Simulation summary

| formula | space group | system | theory | result |
|---|---|---|---|---|
| Y2TaNbO8 | P2/c | 2 + 2 superlattice | HSE06 hybrid DFT | computed E_gap 5.3 eV |
| hexagonal SrAgBi | P6₃mc, hexagonal | - | DFT (PBEsol) | incompressibility 39 GPa |